Relaxed structures from a DFT study of interstitial Mo in InAl3P4 (P-43m)

They can include metastable forms and reference structures, such as a clean host or a free molecule. Learned potentials proposed many of the starting structures, and made any amorphous part.

A periodic cell (Al18In6MoP24, charge +2, net moment 2 μB), relaxed in HSE06:
49
Lattice="-5.5794 -5.5794 5.5794 -5.5794 5.5794 5.5794 -5.5794 0 -11.1589" pbc="T T T"
P -7.018 -1.444 -9.667
P -7.034 1.471 -7.02
Al -8.514 -2.629 -5.713
In -5.593 0.016 -5.567
Al -8.389 2.817 -5.583
P -9.642 -4.124 -4.148
P -7.037 -1.508 -4.131
P -12.611 -1.433 -4.103
P -9.713 1.466 -4.116
Al -11.17 -2.814 -2.821
Al -8.348 0.021 -2.816
Al -2.772 0.05 -2.778
Al -11.184 2.772 -2.758
Al -13.972 -0.008 -2.749
Al -5.502 -2.65 -2.608
P -9.594 -1.562 -1.569
P -7.004 -4.124 -1.452
P -4.064 -1.359 -1.362
P -7.064 1.47 -1.445
P -9.765 4.08 -1.391
P -12.645 1.455 -1.339
In -11.019 -0.208 -0.178
Al -8.358 -2.81 0.026
In -5.611 0.047 0.04
Al -8.409 2.773 0.036
Mo -12.588 1.418 1.43
P -9.731 -4.111 1.472
P -12.619 -1.389 1.453
P -7.081 -1.425 1.454
P -9.854 1.453 1.469
P -4.137 1.493 1.461
P -7.079 4.128 1.465
Al -11.172 -2.76 2.82
Al -5.626 -2.78 2.772
Al -8.435 0.004 2.81
Al -2.783 0.053 2.766
Al -5.613 2.794 2.791
Al -14.01 -0.102 2.927
P -4.216 -1.344 4.044
P -9.709 -1.464 4.143
P -7.091 1.476 4.113
P -4.143 4.107 4.121
P -7.016 -4.105 4.16
Al -8.365 -2.774 5.6
In -11.136 -0.042 5.614
In -5.635 0.053 5.588
Al -8.358 2.794 5.625
In -5.568 5.549 5.567
P -9.713 1.463 7.062

A periodic cell (Al18In6MoP24, charge +1, net moment 1 μB), relaxed in HSE06 with forces of up to 0.17 eV/Å left:
49
Lattice="-5.5794 -5.5794 5.5794 -5.5794 5.5794 5.5794 -5.5794 0 -11.1589" pbc="T T T"
P -7.039 -1.457 -9.673
P -7.043 1.481 -7.02
Al -8.49 -2.645 -5.624
In -5.588 0.029 -5.566
Al -8.385 2.821 -5.566
In -11.15 5.553 -5.566
P -9.683 -4.122 -4.123
P -7.037 -1.457 -4.122
P -12.634 -1.431 -4.1
P -9.729 1.481 -4.107
Al -11.178 -2.803 -2.824
Al -8.351 0.036 -2.819
Al -2.773 0.041 -2.786
Al -5.526 -2.646 -2.68
Al -13.961 0.008 -2.731
Al -11.205 2.772 -2.741
P -9.59 -1.559 -1.57
P -7.01 -4.123 -1.476
P -4.073 -1.38 -1.385
P -7.061 1.484 -1.445
P -9.759 4.088 -1.398
P -12.639 1.453 -1.324
In -11.015 -0.206 -0.155
Al -8.331 -2.811 0.009
In -5.609 0.039 0.024
Al -8.412 2.778 0.043
Mo -12.589 1.419 1.427
P -9.708 -4.1 1.464
P -12.616 -1.4 1.456
P -7.061 -1.434 1.464
P -9.835 1.452 1.458
P -4.135 1.48 1.464
P -7.061 4.127 1.463
Al -11.17 -2.759 2.8
Al -5.611 -2.79 2.783
Al -8.435 0.008 2.785
Al -2.786 0.039 2.782
Al -5.607 2.791 2.795
Al -14.025 -0.088 2.876
P -9.708 -1.461 4.135
P -4.193 -1.376 4.076
P -7.082 1.461 4.112
P -4.142 4.112 4.128
P -7.021 -4.117 4.159
Al -8.37 -2.779 5.596
In -11.153 -0.022 5.589
In -5.626 0.04 5.596
Al -8.367 2.781 5.615
P -9.713 1.45 7.06

A periodic cell (Al18In6MoP24), relaxed in HSE06 with forces of up to 0.16 eV/Å left:
49
Lattice="-5.5794 -5.5794 5.5794 -5.5794 5.5794 5.5794 -5.5794 0 -11.1589" pbc="T T T"
Al -8.355 0.015 -8.382
P -7.038 1.46 -7.024
Al -8.449 -2.721 -5.643
In -5.594 -0.013 -5.562
Al -8.358 2.82 -5.57
P -9.682 -4.125 -4.115
P -7.042 -1.487 -4.118
P -9.703 1.47 -4.123
P -12.597 4.121 -4.117
Al -11.165 -2.823 -2.818
Al -13.947 0.001 -2.762
Al -8.337 0.011 -2.828
Al -2.77 0.016 -2.804
Al -11.183 2.758 -2.764
Al -5.511 -2.72 -2.715
P -9.609 -1.544 -1.554
P -7.026 -4.124 -1.478
P -7.038 1.471 -1.465
P -4.079 -1.409 -1.412
P -12.639 1.454 -1.401
P -9.742 4.079 -1.414
In -11.021 -0.147 -0.148
Al -8.342 -2.826 -0.003
In -16.705 -0.01 0.004
In -5.599 0.016 0.006
Al -8.388 2.762 0.021
Mo -12.579 1.41 1.419
P -7.036 4.118 1.445
P -9.709 -4.12 1.457
P -7.049 -1.455 1.454
P -12.621 -1.402 1.461
P -9.758 1.453 1.462
P -4.125 1.46 1.453
Al -11.166 -2.76 2.775
Al -5.591 -2.8 2.769
Al -8.405 0.003 2.778
Al -5.588 2.785 2.789
Al -14.022 -0.063 2.868
P -7.017 -4.132 4.131
P -9.696 -1.469 4.121
P -4.17 -1.407 4.084
P -7.052 1.45 4.116
P -4.123 4.109 4.118
Al -8.362 -2.795 5.577
In -11.155 -0.012 5.555
In -5.598 0.019 5.595
Al -8.355 2.78 5.6
P -7.043 -1.456 7.042
P -9.704 1.438 7.034

A periodic cell (Al18In6MoP24, charge +4, net moment 2 μB), relaxed in HSE06:
49
Lattice="-5.5794 -5.5794 5.5794 -5.5794 5.5794 5.5794 -5.5794 0 -11.1589" pbc="T T T"
P -6.998 1.414 -7.072
Al -8.35 -2.595 -5.603
In -5.551 0.014 -5.566
Al -8.35 2.62 -5.593
P -9.651 -4.158 -4.166
P -6.994 -1.432 -4.116
P -9.711 1.414 -4.122
Al -11.049 2.855 -2.852
Al -5.558 -2.775 -2.788
Al -11.236 -2.718 -2.76
Al -8.312 0.024 -2.806
Al -2.816 0.007 -2.804
P -9.624 -1.512 -1.536
P -4.13 -1.426 -1.465
P -7.018 1.499 -1.487
P -6.995 -4.094 -1.445
P -15.213 -1.407 -1.428
P -12.642 1.438 -1.445
P -9.692 4.104 -1.412
Al -8.316 -2.78 0.015
Mo -13.932 0.019 -0.016
In -10.881 -0.001 -0.03
In -5.566 0.031 -0.016
In -0.254 -0.007 -0.004
Al -8.308 2.797 0.011
P -9.682 -4.102 1.419
P -12.653 -1.409 1.402
P -7.006 -1.424 1.435
P -7.028 4.176 1.449
P -9.649 1.495 1.48
P -4.11 1.498 1.459
Al -5.673 2.74 2.697
Al -11.037 -2.838 2.846
Al -5.58 -2.772 2.758
Al -8.318 0.007 2.776
Al -2.817 0.02 2.775
Al -13.936 0.016 2.962
P -7.067 -4.082 4.072
P -9.683 -1.407 4.1
P -4.141 -1.431 4.085
P -7.03 1.483 4.13
Al -8.401 -2.778 5.543
In -5.581 0.015 5.532
Al -8.399 2.799 5.536
In -11.145 -0.004 5.561
P -7.02 -1.467 6.967
P -9.724 1.489 6.994
P -7.086 4.061 7.085
Al -8.358 0.027 8.167

A periodic cell (Al18In6MoP24, charge +6), relaxed in HSE06:
49
Lattice="-5.5794 -5.5794 5.5794 -5.5794 5.5794 5.5794 -5.5794 0 -11.1589" pbc="T T T"
P -7.113 -1.526 -9.615
P -7 1.4 -7.049
Al -8.357 -2.546 -5.572
Al -8.356 2.582 -5.572
In -5.555 0.018 -5.525
P -9.618 -4.208 -4.191
P -6.982 -1.443 -4.08
P -9.716 1.402 -4.093
Al -11.005 2.917 -2.889
Al -5.545 -2.773 -2.755
Al -8.296 0.026 -2.787
Al -2.823 0.003 -2.783
Al -11.287 -2.666 -2.679
Al -5.389 2.674 -2.642
P -9.597 -1.528 -1.53
P -7.027 1.505 -1.465
P -6.985 -4.087 -1.426
P -15.196 -1.368 -1.357
P -4.129 -1.419 -1.441
P -12.673 1.378 -1.372
P -9.706 4.104 -1.376
Al -8.3 -2.783 0.045
Mo -13.933 0.026 0.005
In -10.81 -0.02 0.002
In -5.566 0.03 0.007
In -0.321 -0.017 0.01
Al -8.304 2.799 0.038
P -9.673 -4.101 1.43
P -12.681 -1.364 1.375
P -7.004 -1.418 1.456
P -9.643 1.505 1.514
P -4.104 1.505 1.479
P -7.035 4.188 1.468
Al -5.742 2.675 2.656
Al -5.594 -2.774 2.77
Al -8.309 0.004 2.797
Al -2.838 0.024 2.802
Al -13.917 -0.001 3.033
P -7.075 -4.074 4.082
P -9.676 -1.392 4.126
P -4.153 -1.446 4.095
P -7.04 1.483 4.167
In -5.577 0.019 5.537
Al -8.408 -2.778 5.559
In -11.145 -0.01 5.585
Al -8.414 2.797 5.554
P -7.008 -1.472 6.971
P -9.731 1.49 7.023
Al -8.375 -0.001 8.142

A periodic cell (Al18In6MoP24, charge +5, net moment 1 μB), relaxed in HSE06:
49
Lattice="-5.5794 -5.5794 5.5794 -5.5794 5.5794 5.5794 -5.5794 0 -11.1589" pbc="T T T"
P -7 1.41 -7.076
Al -8.354 -2.573 -5.595
In -5.559 0.018 -5.556
Al -8.353 2.603 -5.595
P -9.632 -4.186 -4.181
P -6.992 -1.437 -4.107
P -9.71 1.411 -4.113
Al -11.031 2.887 -2.876
Al -5.554 -2.772 -2.78
Al -8.305 0.025 -2.805
Al -2.821 0.008 -2.808
Al -11.257 -2.694 -2.74
Al -5.433 2.708 -2.695
P -9.613 -1.519 -1.538
P -4.125 -1.422 -1.466
P -7.03 1.502 -1.48
P -6.991 -4.089 -1.445
P -15.195 -1.385 -1.411
P -12.661 1.404 -1.428
P -9.703 4.104 -1.4
Al -8.306 -2.784 0.022
Mo -13.933 0.025 -0.018
In -10.847 -0.012 -0.021
In -5.564 0.031 -0.017
In -0.285 -0.016 -0.018
Al -8.309 2.803 0.018
P -9.685 -4.097 1.414
P -12.677 -1.381 1.382
P -7.004 -1.419 1.435
P -9.647 1.499 1.488
P -4.102 1.502 1.452
P -7.028 4.183 1.452
Al -5.582 -2.774 2.749
Al -5.698 2.71 2.665
Al -8.31 0.008 2.779
Al -2.827 0.023 2.776
Al -13.935 0.014 2.991
P -7.069 -4.078 4.062
P -9.684 -1.397 4.098
P -4.141 -1.44 4.076
P -7.026 1.484 4.136
Al -8.402 -2.774 5.534
In -5.57 0.018 5.523
Al -8.404 2.795 5.531
In -11.146 -0.004 5.562
P -7.009 -1.47 6.949
P -9.724 1.49 6.993
P -7.097 4.062 7.088
Al -8.358 0.015 8.137

A periodic cell (Al18In6MoP24, charge +3, net moment 3 μB), relaxed in DD-RSH-CAM:
49
Lattice="-5.5794 -5.5794 5.5794 -5.5794 5.5794 5.5794 -5.5794 0 -11.1589" pbc="T T T"
P -7.027 -1.446 -9.648
P -7.045 1.479 -6.999
Al -8.554 -2.624 -5.72
In -5.592 0.032 -5.555
Al -8.404 2.835 -5.575
P -9.642 -4.144 -4.129
P -7.039 -1.522 -4.122
P -12.611 -1.429 -4.096
P -9.716 1.474 -4.113
Al -11.188 -2.813 -2.811
Al -8.358 0.033 -2.817
Al -2.762 0.06 -2.78
Al -11.196 2.761 -2.76
Al -5.427 -2.626 -2.619
P -9.577 -1.582 -1.592
P -6.999 -4.144 -1.512
P -7.056 1.478 -1.468
P -9.8 4.037 -1.351
P -4.038 -1.34 -1.345
P -12.664 1.445 -1.326
In -10.974 -0.201 -0.2
Al -8.351 -2.819 0.01
In -5.606 0.062 0.04
Al -8.384 2.767 0.037
P -7.076 -1.436 1.433
Mo -12.585 1.423 1.422
P -9.722 -4.101 1.469
P -12.624 -1.334 1.463
P -9.834 1.444 1.476
P -4.131 1.499 1.467
P -7.077 4.138 1.459
Al -5.629 -2.782 2.766
Al -11.157 -2.744 2.818
Al -8.414 -0.019 2.814
Al -2.787 0.06 2.775
Al -5.616 2.794 2.784
Al -14.098 -0.144 2.957
P -4.232 -1.337 4.036
P -9.692 -1.473 4.142
P -7.097 1.483 4.1
P -4.152 4.101 4.119
P -7.014 -4.097 4.162
Al -8.359 -2.777 5.608
In -11.114 -0.046 5.607
In -5.646 0.063 5.586
Al -8.349 2.79 5.63
In -5.586 5.533 5.561
P -9.711 1.47 7.062
Al -8.417 -0.022 8.404

A periodic cell (Al18In6MoP24, charge +2, net moment 2 μB), relaxed in DD-RSH-CAM:
49
Lattice="-5.5794 -5.5794 5.5794 -5.5794 5.5794 5.5794 -5.5794 0 -11.1589" pbc="T T T"
P -7.02 -1.447 -9.663
P -7.037 1.474 -7.021
Al -8.517 -2.629 -5.713
In -5.593 0.016 -5.567
Al -8.389 2.818 -5.582
P -9.644 -4.121 -4.147
P -7.038 -1.512 -4.129
P -12.614 -1.433 -4.1
P -9.711 1.468 -4.113
Al -11.171 -2.814 -2.821
Al -8.347 0.021 -2.817
Al -2.772 0.051 -2.778
Al -11.185 2.771 -2.756
Al -13.972 -0.006 -2.747
Al -5.498 -2.649 -2.606
P -9.587 -1.568 -1.576
P -7.004 -4.121 -1.454
P -4.059 -1.359 -1.362
P -7.067 1.473 -1.448
P -9.762 4.077 -1.393
P -12.646 1.456 -1.337
In -11.015 -0.211 -0.181
Al -8.358 -2.81 0.026
In -5.611 0.048 0.04
Al -8.411 2.772 0.037
Mo -12.59 1.417 1.433
P -9.729 -4.108 1.474
P -12.62 -1.39 1.454
P -7.085 -1.426 1.456
P -9.854 1.454 1.47
P -4.134 1.496 1.463
P -7.082 4.125 1.468
Al -11.173 -2.758 2.819
Al -5.626 -2.779 2.771
Al -8.437 0.005 2.809
Al -2.782 0.054 2.765
Al -5.613 2.794 2.791
Al -14.01 -0.101 2.925
P -4.215 -1.345 4.039
P -9.706 -1.467 4.14
P -7.094 1.479 4.11
P -4.14 4.104 4.118
P -7.018 -4.102 4.158
Al -8.365 -2.774 5.6
In -11.135 -0.043 5.614
In -5.636 0.054 5.588
Al -8.358 2.794 5.626
In -5.568 5.547 5.567
P -9.711 1.465 7.065

A periodic cell (Al18In6MoP24, charge +1, net moment 1 μB), relaxed in DD-RSH-CAM with forces of up to 0.18 eV/Å left:
49
Lattice="-5.5794 -5.5794 5.5794 -5.5794 5.5794 5.5794 -5.5794 0 -11.1589" pbc="T T T"
P -7.041 -1.46 -9.67
P -7.046 1.484 -7.021
Al -8.491 -2.646 -5.623
In -5.587 0.03 -5.567
Al -8.384 2.824 -5.565
In -11.151 5.551 -5.567
P -9.685 -4.121 -4.123
P -7.038 -1.457 -4.121
P -12.636 -1.431 -4.098
P -9.726 1.483 -4.105
Al -11.178 -2.804 -2.824
Al -8.35 0.035 -2.82
Al -2.773 0.041 -2.786
Al -5.527 -2.646 -2.679
Al -13.96 0.009 -2.729
Al -11.205 2.77 -2.74
P -9.583 -1.566 -1.577
P -7.01 -4.122 -1.475
P -4.07 -1.382 -1.387
P -7.063 1.486 -1.447
P -9.757 4.085 -1.401
P -12.64 1.454 -1.321
In -11.012 -0.209 -0.159
Al -8.331 -2.811 0.009
In -5.609 0.038 0.024
Al -8.413 2.777 0.043
Mo -12.593 1.422 1.431
P -9.707 -4.097 1.467
P -12.617 -1.397 1.457
P -7.064 -1.435 1.466
P -9.838 1.453 1.458
P -4.133 1.482 1.465
P -7.064 4.125 1.465
Al -11.171 -2.758 2.799
Al -5.611 -2.79 2.783
Al -8.437 0.01 2.784
Al -2.786 0.039 2.782
Al -5.607 2.791 2.795
Al -14.026 -0.085 2.876
P -9.706 -1.463 4.132
P -4.191 -1.378 4.073
P -7.084 1.463 4.109
P -4.139 4.11 4.125
P -7.023 -4.115 4.157
Al -8.37 -2.778 5.596
In -11.152 -0.024 5.591
In -5.626 0.04 5.595
Al -8.367 2.78 5.615
P -9.711 1.452 7.063

A periodic cell (Al18In6MoP24), relaxed in DD-RSH-CAM with forces of up to 0.16 eV/Å left:
49
Lattice="-5.5794 -5.5794 5.5794 -5.5794 5.5794 5.5794 -5.5794 0 -11.1589" pbc="T T T"
Al -8.355 0.015 -8.381
P -7.04 1.462 -7.025
Al -8.449 -2.721 -5.641
In -5.593 -0.013 -5.563
Al -8.357 2.821 -5.569
P -9.682 -4.123 -4.113
P -7.043 -1.487 -4.116
P -9.701 1.473 -4.122
P -12.599 4.118 -4.115
Al -11.166 -2.823 -2.817
Al -13.945 0.001 -2.761
Al -8.337 0.012 -2.828
Al -2.77 0.016 -2.804
Al -11.183 2.757 -2.763
Al -5.513 -2.72 -2.715
P -9.604 -1.549 -1.559
P -7.028 -4.122 -1.478
P -7.04 1.474 -1.467
P -4.076 -1.412 -1.415
P -12.639 1.455 -1.399
P -9.739 4.076 -1.418
In -11.02 -0.149 -0.15
Al -8.342 -2.826 -0.003
In -16.705 -0.011 0.004
In -5.599 0.015 0.005
Al -8.389 2.761 0.022
Mo -12.583 1.414 1.423
P -7.039 4.115 1.447
P -9.707 -4.118 1.459
P -7.052 -1.456 1.456
P -12.621 -1.399 1.461
P -9.761 1.454 1.463
P -4.123 1.462 1.454
Al -11.167 -2.758 2.773
Al -5.592 -2.8 2.77
Al -8.406 0.004 2.777
Al -5.588 2.785 2.789
Al -14.022 -0.062 2.868
P -7.019 -4.13 4.13
P -9.694 -1.471 4.118
P -4.167 -1.41 4.081
P -7.054 1.451 4.114
P -4.12 4.107 4.115
Al -8.363 -2.794 5.577
In -11.155 -0.012 5.555
In -5.598 0.018 5.595
Al -8.355 2.779 5.6
P -7.045 -1.458 7.044
P -9.702 1.439 7.037

A periodic cell (Al18In6MoP24, charge +4, net moment 2 μB), relaxed in DD-RSH-CAM:
49
Lattice="-5.5794 -5.5794 5.5794 -5.5794 5.5794 5.5794 -5.5794 0 -11.1589" pbc="T T T"
P -7 1.414 -7.074
Al -8.35 -2.593 -5.602
In -5.551 0.013 -5.566
Al -8.351 2.619 -5.593
P -9.647 -4.156 -4.167
P -6.995 -1.433 -4.113
P -9.709 1.415 -4.12
Al -11.049 2.855 -2.85
Al -5.558 -2.776 -2.788
Al -11.236 -2.72 -2.761
Al -8.312 0.024 -2.806
Al -2.817 0.007 -2.803
P -9.618 -1.518 -1.542
P -4.128 -1.428 -1.468
P -7.021 1.503 -1.49
P -6.998 -4.092 -1.446
P -15.209 -1.407 -1.427
P -12.646 1.438 -1.445
P -9.689 4.101 -1.413
Al -8.316 -2.779 0.015
Mo -13.932 0.021 -0.017
In -10.877 -0.004 -0.031
In -5.565 0.034 -0.016
In -0.258 -0.008 -0.003
Al -8.307 2.797 0.012
P -9.68 -4.099 1.42
P -12.657 -1.409 1.401
P -7.007 -1.426 1.437
P -9.644 1.498 1.484
P -4.108 1.502 1.462
P -7.029 4.176 1.453
Al -5.673 2.742 2.7
Al -11.038 -2.836 2.844
Al -5.58 -2.773 2.758
Al -8.316 0.007 2.776
Al -2.818 0.02 2.775
Al -13.936 0.016 2.963
P -7.071 -4.08 4.068
P -9.681 -1.409 4.096
P -4.139 -1.433 4.082
P -7.032 1.485 4.129
Al -8.402 -2.778 5.541
In -5.581 0.014 5.532
Al -8.399 2.799 5.536
In -11.145 -0.004 5.561
P -7.022 -1.471 6.966
P -9.722 1.491 6.995
P -7.091 4.056 7.091
Al -8.358 0.025 8.166

A periodic cell (Al18In6MoP24, charge +6), relaxed in DD-RSH-CAM:
49
Lattice="-5.5794 -5.5794 5.5794 -5.5794 5.5794 5.5794 -5.5794 0 -11.1589" pbc="T T T"
P -7.114 -1.524 -9.614
P -7.005 1.4 -7.048
Al -8.357 -2.552 -5.571
Al -8.357 2.589 -5.572
In -5.553 0.02 -5.529
P -9.617 -4.208 -4.191
P -6.983 -1.442 -4.083
P -9.71 1.402 -4.093
Al -10.996 2.925 -2.9
Al -5.544 -2.776 -2.761
Al -8.295 0.023 -2.787
Al -2.822 0 -2.781
Al -11.296 -2.657 -2.668
Al -5.376 2.664 -2.629
P -9.598 -1.526 -1.529
P -7.03 1.506 -1.465
P -6.982 -4.086 -1.427
P -15.194 -1.366 -1.359
P -4.125 -1.428 -1.444
P -12.675 1.377 -1.372
P -9.703 4.108 -1.384
Al -8.3 -2.784 0.041
Mo -13.933 0.023 0.004
In -10.815 -0.017 0.004
In -5.565 0.026 0.005
In -0.32 -0.016 0.009
Al -8.308 2.802 0.033
P -9.668 -4.101 1.431
P -12.683 -1.364 1.377
P -7.007 -1.423 1.458
P -9.635 1.505 1.514
P -4.104 1.505 1.481
P -7.041 4.186 1.465
Al -5.754 2.667 2.645
Al -5.594 -2.776 2.775
Al -8.31 0.001 2.798
Al -2.839 0.023 2.803
Al -13.914 0.004 3.028
P -7.081 -4.073 4.081
P -9.671 -1.395 4.13
P -4.151 -1.445 4.098
P -7.043 1.482 4.165
In -5.578 0.019 5.541
Al -8.404 -2.777 5.563
In -11.146 -0.012 5.585
Al -8.412 2.795 5.557
P -7.011 -1.467 6.977
P -9.734 1.492 7.023
Al -8.379 0.004 8.145

A periodic cell (Al18In6MoP24, charge +5, net moment 1 μB), relaxed in DD-RSH-CAM:
49
Lattice="-5.5794 -5.5794 5.5794 -5.5794 5.5794 5.5794 -5.5794 0 -11.1589" pbc="T T T"
P -7.002 1.411 -7.079
Al -8.354 -2.573 -5.595
In -5.559 0.017 -5.556
Al -8.353 2.602 -5.595
P -9.626 -4.186 -4.182
P -6.994 -1.439 -4.103
P -9.708 1.413 -4.11
Al -11.032 2.884 -2.873
Al -5.555 -2.774 -2.78
Al -8.305 0.024 -2.804
Al -2.822 0.008 -2.808
Al -11.256 -2.697 -2.743
Al -5.434 2.712 -2.699
P -9.609 -1.525 -1.544
P -4.124 -1.424 -1.468
P -7.033 1.508 -1.485
P -6.994 -4.086 -1.446
P -15.189 -1.384 -1.41
P -12.667 1.403 -1.427
P -9.7 4.101 -1.4
Al -8.306 -2.782 0.022
Mo -13.933 0.025 -0.019
In -10.848 -0.013 -0.022
In -5.564 0.034 -0.017
In -0.285 -0.017 -0.016
Al -8.309 2.804 0.019
P -9.682 -4.095 1.416
P -12.684 -1.38 1.381
P -7.005 -1.42 1.437
P -9.644 1.501 1.491
P -4.1 1.508 1.457
P -7.03 4.183 1.455
Al -5.581 -2.775 2.749
Al -5.697 2.714 2.67
Al -8.31 0.008 2.779
Al -2.827 0.023 2.776
Al -13.936 0.014 2.992
P -7.072 -4.076 4.06
P -9.682 -1.399 4.095
P -4.139 -1.443 4.073
P -7.028 1.487 4.135
Al -8.403 -2.774 5.532
In -5.569 0.018 5.523
Al -8.404 2.796 5.53
In -11.146 -0.003 5.562
P -7.011 -1.473 6.949
P -9.721 1.492 6.994
P -7.101 4.056 7.095
Al -8.357 0.014 8.136
